Relaxed structures from a DFT study of In on Os's site at the I2 stacking fault on (0001) in Os (P63/mmc)

They can include metastable forms and reference structures, such as a clean host or a free molecule. Learned potentials proposed many of the starting structures, and made any amorphous part.

A guest at one site (InOs143), relaxed in r2SCAN:
144
Lattice="8.2144 -4.7426 0 0 9.4852 0 -1.3691 -0.7904 25.9871" pbc="T T T"
Os 6.845 -3.953 2.107
Os 2.737 -1.581 2.104
Os 5.476 -1.582 2.111
Os 1.368 0.79 2.123
Os 4.106 0.79 2.107
Os 6.844 0.79 2.111
Os 0 3.161 2.104
Os 2.737 3.161 2.107
Os 5.475 3.161 2.108
Os 1.368 5.533 2.111
Os 4.106 5.532 2.111
Os -0.001 7.905 2.107
Os 4.108 -2.372 4.267
Os 6.844 -2.371 4.275
Os -0.002 -0.001 4.266
Os 2.74 -0.001 4.267
Os 5.477 -0.001 4.266
Os 1.369 2.373 4.267
Os 4.107 2.371 4.276
Os 6.843 2.37 4.266
Os 0 4.744 4.267
Os 2.737 4.744 4.266
Os 5.474 4.741 4.266
Os 1.369 7.113 4.275
Os 6.842 -3.951 6.424
Os 2.74 -1.584 6.423
Os 5.484 -1.585 6.443
Os 1.369 0.79 6.431
Os 4.112 0.791 6.424
Os 6.846 0.791 6.434
Os -0.002 3.165 6.423
Os 2.741 3.165 6.424
Os 5.47 3.158 6.441
Os 1.369 5.542 6.443
Os 4.108 5.534 6.434
Os -0.001 7.901 6.424
Os -0.015 -0.009 8.531
Os 2.755 -0.008 8.532
Os 1.371 2.39 8.532
Os 4.11 -2.369 8.57
Os 6.864 -2.382 8.591
Os 5.478 -0.001 8.568
Os 4.091 2.362 8.59
Os 6.845 2.373 8.569
Os 0.003 4.744 8.57
Os 2.739 4.744 8.568
Os 5.478 4.741 8.569
Os 1.37 7.135 8.591
Os 5.474 -1.584 10.739
Os 6.842 0.788 10.729
Os 5.473 3.16 10.738
Os 1.365 5.533 10.739
Os 4.104 5.531 10.729
Os 6.74 -3.973 10.756
Os 2.803 -1.66 10.756
In 1.368 0.79 10.822
Os 4.207 0.771 10.758
Os -0.036 3.258 10.756
Os 2.771 3.258 10.758
Os -0.07 7.824 10.756
Os 5.511 -3.145 13.009
Os 4.084 -0.777 12.984
Os 6.851 -0.82 13.006
Os 5.449 1.594 13.007
Os 1.37 3.926 12.984
Os 4.105 3.922 13.007
Os 6.872 3.968 12.986
Os 0.032 6.345 13.009
Os 2.715 6.343 13.006
Os 1.371 -0.862 13.071
Os -0.061 1.618 13.071
Os 2.805 1.619 13.069
Os 4.106 -2.373 15.171
Os 6.836 -2.366 15.171
Os -0.003 -0.001 15.173
Os 2.739 -0.001 15.172
Os 5.476 0 15.173
Os 1.368 2.373 15.172
Os 4.115 2.376 15.172
Os 6.844 2.37 15.171
Os -0.002 4.743 15.171
Os 2.738 4.742 15.173
Os 5.474 4.742 15.171
Os 1.369 7.104 15.171
Os 5.474 -3.163 17.312
Os 1.369 -0.79 17.315
Os 4.107 -0.791 17.303
Os 6.845 -0.788 17.312
Os 0 1.58 17.315
Os 2.736 1.58 17.316
Os 5.478 1.579 17.311
Os 1.369 3.952 17.303
Os 4.107 3.954 17.311
Os 6.846 3.953 17.303
Os -0.002 6.322 17.312
Os 2.74 6.322 17.312
Os 4.109 -2.371 19.479
Os 6.845 -2.371 19.471
Os -0.001 0 19.479
Os 2.74 0 19.476
Os 5.476 0 19.48
Os 1.37 2.373 19.476
Os 4.109 2.372 19.472
Os 6.846 2.373 19.478
Os 0.001 4.744 19.479
Os 2.738 4.743 19.48
Os 5.478 4.742 19.478
Os 1.369 7.113 19.471
Os 5.477 -3.162 21.636
Os 1.37 -0.79 21.634
Os 4.108 -0.79 21.63
Os 6.846 -0.79 21.633
Os 0.001 1.581 21.634
Os 2.738 1.581 21.636
Os 5.477 1.581 21.633
Os 1.37 3.953 21.63
Os 4.107 3.953 21.633
Os 6.846 3.953 21.631
Os 0 6.324 21.636
Os 2.739 6.324 21.633
Os 4.107 -2.371 23.788
Os 6.845 -2.371 23.783
Os 0 0 23.791
Os 2.739 0 23.785
Os 5.476 0 23.789
Os 1.369 2.372 23.785
Os 4.107 2.371 23.783
Os 6.845 2.371 23.786
Os 0 4.743 23.788
Os 2.738 4.742 23.789
Os 5.476 4.742 23.786
Os 1.369 7.114 23.783
Os 5.476 -3.163 25.946
Os 1.369 -0.79 25.94
Os 4.107 -0.79 25.943
Os 6.845 -0.791 25.945
Os 0 1.58 25.94
Os 2.737 1.58 25.947
Os 5.476 1.581 25.944
Os 1.369 3.952 25.943
Os 4.107 3.952 25.944
Os 6.846 3.953 25.938
Os -0.001 6.324 25.946
Os 2.738 6.323 25.945

A guest at one site (InOs143), relaxed in r2SCAN:
144
Lattice="8.2144 -4.7426 0 0 9.4852 0 -1.3691 -0.7904 25.9871" pbc="T T T"
Os 6.843 -3.951 2.108
Os 2.736 -1.58 2.115
Os 5.475 -1.581 2.105
Os 1.371 0.792 2.106
Os 4.107 0.792 2.105
Os 6.845 0.79 2.103
Os 0 3.16 2.115
Os 2.739 3.161 2.105
Os 5.477 3.162 2.116
Os 1.368 5.532 2.105
Os 4.107 5.533 2.103
Os -0.001 7.902 2.108
Os 4.103 -2.369 4.272
Os 6.843 -2.362 4.254
Os -0.001 0 4.278
Os 2.747 -0.002 4.255
Os 5.476 0 4.265
Os 1.372 2.38 4.255
Os 4.11 2.373 4.271
Os 6.839 2.364 4.256
Os -0.001 4.738 4.272
Os 2.738 4.742 4.265
Os 5.466 4.741 4.256
Os 1.376 7.108 4.254
Os 6.826 -3.942 6.372
Os 2.729 -1.575 6.437
Os 5.473 -1.577 6.43
Os 1.39 0.802 6.373
Os 4.112 0.792 6.43
Os 6.844 0.786 6.43
Os 0 3.151 6.437
Os 2.742 3.165 6.43
Os 5.487 3.168 6.438
Os 1.371 5.528 6.43
Os 4.103 5.534 6.43
Os -0.001 7.883 6.372
Os 4.107 -2.37 8.579
Os 6.832 -2.328 8.583
In 0 0 8.647
Os 2.784 -0.009 8.584
Os 5.478 0.001 8.584
Os 6.817 2.338 8.584
Os 1.384 2.415 8.584
Os 4.11 2.373 8.577
Os 0.001 4.742 8.579
Os 2.739 4.743 8.584
Os 5.433 4.734 8.584
Os 1.4 7.081 8.583
Os 2.715 -1.576 10.735
Os -0.007 3.139 10.735
Os 5.486 3.167 10.735
Os 6.758 -3.904 10.85
Os 5.466 -1.601 10.753
Os 1.454 0.839 10.849
Os 4.093 0.809 10.754
Os 6.864 0.79 10.754
Os 2.747 3.14 10.754
Os 1.346 5.534 10.753
Os 4.116 5.55 10.754
Os -0.002 7.805 10.85
Os 5.474 -3.163 12.994
Os 1.353 -0.777 12.998
Os 4.13 -0.78 13.019
Os 6.834 -0.774 13.017
Os 0.004 1.56 12.998
Os 2.734 1.579 12.993
Os 5.478 1.562 13.016
Os 1.389 3.967 13.019
Os 4.092 3.963 13.016
Os 6.867 3.965 13.004
Os -0.002 6.322 12.994
Os 2.747 6.305 13.017
Os 4.098 -2.367 15.176
Os 6.841 -2.371 15.176
Os -0.001 0 15.174
Os 2.739 0 15.175
Os 5.475 -0.001 15.165
Os 1.369 2.372 15.175
Os 4.114 2.375 15.178
Os 6.845 2.369 15.174
Os -0.001 4.732 15.176
Os 2.737 4.742 15.165
Os 5.474 4.743 15.174
Os 1.367 7.11 15.176
Os 5.475 -3.161 17.304
Os 1.369 -0.792 17.309
Os 4.107 -0.79 17.316
Os 6.844 -0.792 17.314
Os -0.001 1.582 17.309
Os 2.739 1.581 17.303
Os 5.476 1.58 17.311
Os 1.369 3.951 17.316
Os 4.107 3.953 17.311
Os 6.844 3.951 17.312
Os 0 6.322 17.304
Os 2.736 6.323 17.314
Os 4.108 -2.371 19.474
Os 6.846 -2.372 19.478
Os 0 0 19.471
Os 2.738 0.002 19.473
Os 5.477 0 19.466
Os 1.37 2.37 19.473
Os 4.109 2.372 19.477
Os 6.846 2.373 19.474
Os 0 4.743 19.474
Os 2.739 4.743 19.466
Os 5.478 4.743 19.474
Os 1.369 7.115 19.478
Os 5.477 -3.161 21.628
Os 1.37 -0.79 21.631
Os 4.108 -0.79 21.633
Os 6.846 -0.79 21.632
Os 0.001 1.581 21.631
Os 2.739 1.581 21.628
Os 5.477 1.581 21.631
Os 1.37 3.953 21.633
Os 4.108 3.953 21.631
Os 6.846 3.953 21.641
Os 0.001 6.324 21.628
Os 2.738 6.324 21.632
Os 4.107 -2.371 23.784
Os 6.845 -2.371 23.787
Os 0.001 0.001 23.778
Os 2.738 0.001 23.783
Os 5.476 0 23.78
Os 1.37 2.371 23.783
Os 4.108 2.372 23.787
Os 6.846 2.371 23.781
Os 0.001 4.742 23.784
Os 2.738 4.742 23.78
Os 5.476 4.743 23.781
Os 1.369 7.114 23.787
Os 5.477 -3.162 25.935
Os 1.368 -0.79 25.935
Os 4.107 -0.79 25.942
Os 6.845 -0.791 25.94
Os 0 1.58 25.935
Os 2.739 1.581 25.938
Os 5.476 1.582 25.935
Os 1.369 3.952 25.942
Os 4.108 3.951 25.935
Os 0 6.324 25.935
Os 2.737 6.324 25.94
Os 6.846 3.952 25.951

A guest at one site (InOs143), relaxed in r2SCAN:
144
Lattice="8.2144 -4.7426 0 0 9.4852 0 -1.3691 -0.7904 25.9871" pbc="T T T"
Os 6.835 -3.949 2.096
Os 2.739 -1.591 2.095
Os 5.48 -1.584 2.109
Os 1.368 0.79 2.115
Os 4.117 0.794 2.095
Os 6.844 0.79 2.104
Os -0.009 3.167 2.095
Os 2.746 3.169 2.095
Os 5.472 3.159 2.107
Os 1.369 5.537 2.109
Os 4.107 5.532 2.104
Os -0.003 7.894 2.096
Os -0.029 -0.017 4.201
Os 2.767 -0.016 4.199
Os 1.369 2.404 4.199
Os 4.111 -2.37 4.263
Os 6.851 -2.375 4.274
Os 5.476 -0.004 4.263
Os 4.101 2.368 4.273
Os 6.84 2.373 4.263
Os 0.003 4.745 4.263
Os 2.734 4.744 4.263
Os 5.475 4.737 4.263
Os 1.369 7.121 4.274
Os 6.795 -3.946 6.444
Os 2.76 -1.629 6.446
Os 5.476 -1.58 6.446
In 1.37 0.791 6.42
Os 4.159 0.797 6.444
Os 6.846 0.791 6.445
Os -0.031 3.204 6.446
Os 2.769 3.203 6.444
Os 5.478 3.163 6.447
Os 1.369 5.532 6.446
Os 4.108 5.533 6.445
Os -0.02 7.857 6.444
Os 4.114 -2.373 8.598
Os 6.853 -2.374 8.586
Os 5.482 -0.003 8.598
Os 4.103 2.369 8.586
Os 6.841 2.37 8.598
Os 0.002 4.749 8.598
Os 2.738 4.749 8.598
Os 5.473 4.74 8.598
Os 1.371 7.122 8.586
Os -0.019 -0.011 8.655
Os 2.758 -0.009 8.655
Os 1.371 2.393 8.655
Os 5.468 -1.579 10.749
Os 1.363 0.787 10.736
Os 1.367 5.525 10.749
Os 6.833 -3.969 10.769
Os 2.753 -1.583 10.771
Os 4.117 0.772 10.768
Os 6.839 0.787 10.759
Os 0.005 3.175 10.771
Os 2.727 3.18 10.768
Os 5.478 3.163 10.753
Os 4.101 5.529 10.759
Os -0.021 7.902 10.769
Os 5.487 -3.157 13.012
Os 1.373 -0.807 13.016
Os 4.105 -0.786 13.007
Os 6.851 -0.795 13.011
Os -0.012 1.593 13.016
Os 2.758 1.592 13.018
Os 5.473 1.586 13.01
Os 1.371 3.948 13.007
Os 4.11 3.946 13.01
Os 6.852 3.956 13.008
Os 0.009 6.331 13.012
Os 2.737 6.331 13.011
Os 4.106 -2.373 15.171
Os 6.844 -2.371 15.17
Os 0 0 15.169
Os 2.736 0 15.167
Os 5.476 -0.001 15.172
Os 1.368 2.37 15.167
Os 4.107 2.371 15.17
Os 6.844 2.369 15.17
Os -0.002 4.743 15.171
Os 2.737 4.743 15.172
Os 5.474 4.742 15.17
Os 1.368 7.113 15.17
Os 5.476 -3.163 17.307
Os 1.368 -0.79 17.306
Os 4.106 -0.79 17.304
Os 6.845 -0.79 17.307
Os 0 1.58 17.306
Os 2.736 1.58 17.307
Os 5.476 1.58 17.305
Os 1.368 3.951 17.304
Os 4.106 3.953 17.305
Os 6.846 3.953 17.304
Os -0.001 6.324 17.307
Os 2.738 6.323 17.307
Os 4.109 -2.37 19.472
Os 6.846 -2.371 19.47
Os 0 0 19.479
Os 2.74 0 19.47
Os 5.476 0 19.472
Os 1.37 2.372 19.47
Os 4.108 2.372 19.469
Os 6.845 2.372 19.471
Os 0.002 4.743 19.472
Os 2.738 4.743 19.472
Os 5.477 4.742 19.471
Os 1.37 7.114 19.47
Os 5.477 -3.162 21.629
Os 1.37 -0.79 21.626
Os 4.108 -0.791 21.628
Os 6.846 -0.79 21.627
Os 0.001 1.581 21.626
Os 2.739 1.581 21.629
Os 5.477 1.581 21.627
Os 1.369 3.953 21.628
Os 4.108 3.952 21.627
Os 6.847 3.953 21.626
Os 0 6.324 21.629
Os 2.739 6.324 21.627
Os 4.108 -2.372 23.779
Os 6.845 -2.372 23.775
Os 0 0 23.79
Os 2.738 0.001 23.775
Os 5.476 0 23.78
Os 1.369 2.37 23.775
Os 4.107 2.371 23.777
Os 6.846 2.372 23.775
Os 0 4.743 23.779
Os 2.738 4.743 23.78
Os 5.477 4.743 23.775
Os 1.369 7.114 23.775
Os 5.477 -3.162 25.942
Os 1.372 -0.792 25.937
Os 4.107 -0.792 25.937
Os 6.845 -0.789 25.937
Os 0 1.584 25.937
Os 2.737 1.58 25.942
Os 5.475 1.581 25.936
Os 1.368 3.953 25.937
Os 4.106 3.951 25.936
Os 6.843 3.951 25.937
Os 0 6.324 25.942
Os 2.739 6.323 25.937

A guest at one site (InOs143), relaxed in r2SCAN:
144
Lattice="8.2144 -4.7426 0 0 9.4852 0 -1.3691 -0.7904 25.9871" pbc="T T T"
Os 6.794 -3.945 2.116
Os 2.757 -1.629 2.116
Os 5.473 -1.58 2.115
In 1.369 0.79 2.122
Os 4.158 0.797 2.116
Os 6.845 0.79 2.116
Os -0.032 3.202 2.116
Os 2.769 3.202 2.116
Os 5.478 3.163 2.115
Os 1.369 5.53 2.115
Os 4.107 5.533 2.116
Os -0.02 7.856 2.116
Os 4.11 -2.371 4.289
Os 6.852 -2.376 4.275
Os 5.477 -0.003 4.289
Os 4.1 2.367 4.275
Os 6.841 2.372 4.289
Os 0.002 4.745 4.289
Os 2.735 4.745 4.289
Os 5.475 4.739 4.289
Os 1.369 7.122 4.275
Os -0.029 -0.016 4.353
Os 2.765 -0.016 4.354
Os 1.369 2.403 4.354
Os 5.482 -1.584 6.449
Os 1.369 0.79 6.445
Os 1.369 5.54 6.449
Os 6.836 -3.948 6.465
Os 2.74 -1.591 6.466
Os 4.117 0.795 6.465
Os 6.846 0.791 6.456
Os -0.008 3.168 6.466
Os 2.747 3.168 6.465
Os 5.471 3.159 6.451
Os 4.108 5.534 6.456
Os 0 7.894 6.465
Os 4.11 -2.371 8.595
Os 6.846 -2.37 8.591
Os -0.001 -0.001 8.594
Os 2.741 -0.001 8.595
Os 5.478 0 8.595
Os 1.37 2.374 8.595
Os 4.108 2.372 8.591
Os 6.845 2.372 8.595
Os 0.001 4.745 8.595
Os 2.739 4.744 8.595
Os 5.477 4.742 8.595
Os 1.37 7.114 8.591
Os 1.363 0.787 10.738
Os 6.844 -3.962 10.76
Os 2.74 -1.58 10.761
Os 5.47 -1.579 10.754
Os 4.106 0.782 10.76
Os 6.839 0.787 10.751
Os 0.002 3.163 10.761
Os 2.731 3.165 10.76
Os 5.476 3.162 10.756
Os 1.368 5.527 10.754
Os 4.101 5.53 10.751
Os -0.009 7.908 10.76
Os 5.486 -3.16 13.006
Os 1.377 -0.797 13.003
Os 4.107 -0.789 12.999
Os 6.852 -0.795 13.003
Os -0.002 1.591 13.003
Os 2.745 1.585 13.007
Os 5.475 1.587 13.002
Os 4.112 3.947 13.002
Os 1.37 3.951 12.999
Os 6.846 3.952 12.998
Os 0.006 6.331 13.006
Os 2.737 6.332 13.003
Os 4.107 -2.373 15.161
Os 6.845 -2.372 15.161
Os -0.001 -0.001 15.167
Os 2.737 0 15.161
Os 5.475 -0.001 15.162
Os 1.369 2.37 15.161
Os 4.106 2.37 15.161
Os 6.845 2.37 15.161
Os -0.001 4.743 15.161
Os 2.737 4.742 15.162
Os 5.475 4.743 15.161
Os 1.368 7.114 15.161
Os 5.475 -3.163 17.301
Os 1.368 -0.79 17.296
Os 4.107 -0.791 17.297
Os 6.844 -0.79 17.299
Os 0 1.58 17.296
Os 2.737 1.58 17.301
Os 5.476 1.58 17.298
Os 1.369 3.952 17.297
Os 4.106 3.953 17.298
Os 6.846 3.952 17.295
Os -0.001 6.323 17.301
Os 2.738 6.322 17.299
Os 4.108 -2.371 19.462
Os 6.846 -2.372 19.458
Os 0 0 19.478
Os 2.738 0.001 19.458
Os 5.477 0 19.466
Os 1.37 2.371 19.458
Os 4.107 2.371 19.461
Os 6.846 2.373 19.459
Os 0 4.744 19.462
Os 2.739 4.743 19.466
Os 5.478 4.743 19.459
Os 1.369 7.115 19.458
Os 5.477 -3.161 21.628
Os 1.372 -0.791 21.621
Os 4.109 -0.791 21.619
Os 6.846 -0.789 21.62
Os 0.001 1.584 21.621
Os 2.738 1.581 21.628
Os 5.476 1.581 21.619
Os 1.37 3.953 21.619
Os 4.107 3.952 21.619
Os 6.844 3.951 21.622
Os 0.001 6.324 21.628
Os 2.739 6.323 21.62
Os 4.112 -2.374 23.781
Os 6.838 -2.365 23.765
Os 0 0 23.785
Os 2.748 0.003 23.765
Os 5.476 0 23.776
Os 1.377 2.378 23.765
Os 4.103 2.369 23.78
Os 6.843 2.362 23.766
Os 0 4.748 23.781
Os 2.738 4.743 23.776
Os 5.467 4.746 23.766
Os 1.37 7.104 23.765
Os 2.742 -3.161 25.934
Os 5.483 -3.166 25.946
Os 1.394 -0.804 25.872
Os 4.109 -0.793 25.934
Os 0.001 1.61 25.872
Os 2.731 1.577 25.946
Os 5.472 1.581 25.934
Os 4.106 3.949 25.934
Os 6.82 3.937 25.872
Os -1.367 3.955 25.934
Os 1.367 3.955 25.934
Os 0 6.332 25.946

A guest at one site (InOs143), relaxed in r2SCAN:
144
Lattice="8.2144 -4.7426 0 0 9.4852 0 -1.3691 -0.7904 25.9871" pbc="T T T"
Os 2.73 -1.578 2.115
Os 5.471 -1.583 2.129
Os 4.107 0.795 2.129
Os 6.847 0.787 2.13
Os -0.001 3.153 2.115
Os 2.742 3.16 2.129
Os 5.482 3.165 2.115
Os 1.365 5.53 2.129
Os 4.105 5.537 2.13
Os 6.818 -3.938 2.191
Os 1.395 0.805 2.19
Os -0.002 7.873 2.191
Os 4.102 -2.369 4.281
Os 6.843 -2.362 4.299
Os -0.001 0 4.275
Os 2.747 -0.003 4.297
Os 5.475 0 4.285
Os 1.371 2.381 4.297
Os 4.111 2.373 4.284
Os 6.837 2.363 4.298
Os -0.001 4.737 4.281
Os 2.737 4.742 4.285
Os 5.465 4.739 4.298
Os 1.376 7.107 4.299
Os 2.739 -1.581 6.448
Os 0.001 3.162 6.448
Os 5.477 3.162 6.448
Os 6.843 -3.951 6.454
Os 5.476 -1.579 6.454
Os 1.371 0.792 6.455
Os 4.109 0.79 6.455
Os 6.846 0.79 6.456
Os 2.739 3.163 6.455
Os 1.37 5.532 6.454
Os 4.107 5.534 6.456
Os 0 7.902 6.454
Os 4.107 -2.37 8.593
Os 6.846 -2.371 8.597
Os 0.001 0.001 8.581
Os 2.739 0 8.595
Os 5.477 0 8.591
Os 1.37 2.372 8.595
Os 4.109 2.372 8.594
Os 6.846 2.373 8.596
Os 0.001 4.742 8.593
Os 2.739 4.743 8.591
Os 5.478 4.742 8.596
Os 1.37 7.115 8.597
Os 2.731 -1.584 10.746
Os 5.475 -1.585 10.749
Os 4.102 0.791 10.749
Os -0.006 3.157 10.746
Os 2.737 3.157 10.749
Os 5.469 3.157 10.746
Os 1.365 5.534 10.749
Os 6.838 -3.949 10.752
Os 1.368 0.79 10.755
Os 6.844 0.791 10.751
Os 4.107 5.532 10.751
Os -0.001 7.897 10.752
Os 5.477 -3.162 12.998
Os 1.371 -0.784 12.999
Os 4.114 -0.786 13.002
Os 6.847 -0.783 13.002
Os 0.007 1.579 12.999
Os 2.737 1.58 12.998
Os 5.482 1.579 13
Os 1.376 3.955 13.002
Os 4.108 3.958 13
Os 6.852 3.956 13.012
Os 0 6.324 12.998
Os 2.745 6.321 13.002
Os 4.106 -2.371 15.159
Os 6.844 -2.371 15.159
Os -0.001 -0.001 15.156
Os 2.738 0 15.158
Os 5.475 -0.001 15.158
Os 1.368 2.371 15.158
Os 4.107 2.371 15.16
Os 6.845 2.371 15.156
Os -0.001 4.741 15.159
Os 2.737 4.742 15.158
Os 5.476 4.742 15.156
Os 1.369 7.113 15.159
Os 5.477 -3.162 17.29
Os 1.368 -0.791 17.29
Os 4.107 -0.791 17.296
Os 6.845 -0.792 17.294
Os -0.001 1.58 17.29
Os 2.739 1.581 17.293
Os 5.476 1.581 17.291
Os 1.368 3.952 17.296
Os 4.107 3.952 17.291
Os 6.845 3.952 17.307
Os 0 6.324 17.29
Os 2.737 6.324 17.294
Os 4.107 -2.371 19.461
Os 6.846 -2.372 19.468
Os 0.004 0.002 19.46
Os 2.74 0.002 19.46
Os 5.477 0 19.46
Os 1.371 2.372 19.46
Os 4.109 2.373 19.468
Os 6.846 2.368 19.46
Os 0 4.742 19.461
Os 2.739 4.744 19.46
Os 5.474 4.745 19.46
Os 1.369 7.115 19.468
Os 5.476 -3.152 21.61
Os 1.379 -0.793 21.61
Os 4.108 -0.79 21.619
Os 6.846 -0.795 21.626
Os 0.003 1.591 21.61
Os 2.743 1.583 21.625
Os 5.47 1.574 21.611
Os 4.098 3.95 21.611
Os 1.37 3.953 21.619
Os 6.847 3.953 21.628
Os 0.009 6.318 21.61
Os 2.735 6.326 21.626
Os 0.026 0.015 23.713
Os 6.845 2.344 23.712
Os 5.452 4.756 23.712
Os 4.104 -2.371 23.772
Os 6.845 -2.38 23.786
Os 2.741 0.003 23.772
Os 5.478 -0.003 23.772
Os 1.373 2.372 23.772
Os 4.115 2.376 23.785
Os -0.001 4.739 23.772
Os 2.736 4.745 23.772
Os 1.361 7.118 23.786
Os 5.456 -3.113 25.947
Os 1.421 -0.797 25.946
Os 4.107 -0.791 25.948
Os 6.845 -0.789 25.947
Os 5.444 1.539 25.947
Os 0.02 1.629 25.946
Os 2.736 1.58 25.947
Os 4.055 3.945 25.947
Os 1.369 3.952 25.948
In 6.845 3.952 25.948
Os 0.032 6.281 25.947
Os 2.739 6.322 25.947
